First-principles data

## Cs2PdCl4F [I4/mmm]
DFT (r2SCAN) results
ν (strongest Raman line): 442 cm-1
differential Raman cross-section per unit volume of the most intense peak above 50 cm⁻¹: 54455.6 10⁻⁹ per cm and steradian
combined scattering efficiency of all Raman peaks above 50 cm⁻¹ (longitudinal optical phonons omitted): 57255.9 10⁻⁹ per cm and steradian
integrated intensity of the strongest Raman peak relative to the total above 50 cm⁻¹ (LO modes excluded): 95 %
highest zone-centre vibrational wavenumber excluding the longitudinal-optical (LO) shift: 533 cm-1

## rhodium(III) oxide(II)
DFT (r2SCAN) results
mass per unit volume: 8.31 g/cm3
energy relative to competing phases: -33 meV atom⁻¹
cohesive energy: 4.77 eV atom⁻¹
observed: density 8.28 g/cm³ (high-pressure orthorhombic, directly measured density)

## RaRh2Ge2 [I4/mmm]
phonons alone in PBEsol, at 300 K results
electron mean free path λ (300 K): 15.1 nm

## SnTaN₃ [Cc]
DFT (r2SCAN) results
total magnetic moment per atom: 0.00 Bohr magnetons per atom

## Rb2Li2ZrTe4 [Ibam]
DFT (r2SCAN) results
ΔH_f: -1.22 eV atom⁻¹

## Li₂TiGeB₂O₈ [I4̄]
an optimally tuned hybrid (PBE-based, with a spin-orbit correction) results
computed difference between the minimum direct gap and the fundamental gap with the optimally tuned hybrid functional: 0.15 eV

## Hf2InS [P-6m2]
DFT (r2SCAN) results
total magnetic moment per atom: 0.00 Bohr magnetons per atom

## HfZr₂S [P6̄m2]
DFT (r2SCAN) results
ΔH_f: -0.89 eV atom⁻¹

## RuBr₂F [Immm]
r2SCAN+rVV10 results
average volume per atom: 21.6 A^3/atom

## LaSn [Cmcm]
DFT (r2SCAN) results
resistivity ρ at 300 K: 60.8 μΩ cm

## SrGeS2 [P21/m], temperature: 300
Boltzmann equation in PET-OMAD (on a structure that the potential relaxed and DFT didn't) results
phonon mean-free-path at a normalised accumulated thermal conductivity of 0.5 at 300 K (Peierls–Boltzmann equation, ML interatomic potential): 30.2 nm

## ThP₂S₆ [P4₂/m]
r2SCAN+rVV10 results
minimum over directions of the lattice thermal conductivity (LTC) at 300 K using r²SCAN with a dispersion correction: 1.72 W/(m·K)
Wigner coherence term as a fraction of the total lattice thermal conductivity at 300 K (r2SCAN, Boltzmann transport): 5 %
mean fractional phonon linewidth ⟨Γ/ω⟩ at T = 300 K from vdW-corrected r²SCAN: 1.9 %
maximum-to-minimum directional phonon thermal conductivity ratio at 300 K from vdW-corrected r²SCAN: 1.3
phonon MFP at 50% of cumulative κ_L at 300 K from the Boltzmann transport equation with r2SCAN: 50.5 nm
Tr(κ_L)/3 of the isotopically pure material at 300 K (BTE, r2SCAN functional): 1.87 W/(m·K)